Compound, Space group, System, Functional, He-induced change in net cell magnetic moment (one atom added) [Bohr magnetons]
SnPd6Hf, P4/mmm, interstitial helium atom (He_{i}), DFT-r2SCAN, 0.00
WRh2O6, P42/mnm, interstitial helium atom (He_{i}), DFT-r2SCAN, 0.00
Ti3SiN, Cmcm, interstitial helium atom (He_{i}), DFT-r2SCAN, 0.00
Sc5S7, C2/m, interstitial He, DFT-r2SCAN, 0.00
Ti2MnMgO6, R3, interstitial helium atom (He_{i}), DFT-r2SCAN, 0.00